1. ordered GeSe0.5S0.5, isolated sheet: DFT-PBEsol (remark: doubtful: it includes the strain energy of another functional's geometry) mixing energy relative to isostructural GeSe and GeS sheets 3.740 meV per atom
2. ordered GeSe0.75S0.25, isolated sheet: DFT-PBEsol (remark: doubtful: it includes the strain energy of another functional's geometry) mixing energy relative to isostructural GeSe and GeS sheets 3.663 meV per atom
3. ordered GeSe0.25S0.75, isolated sheet: DFT-PBEsol mixing energy relative to isostructural GeSe and GeS sheets 5.777 meV per atom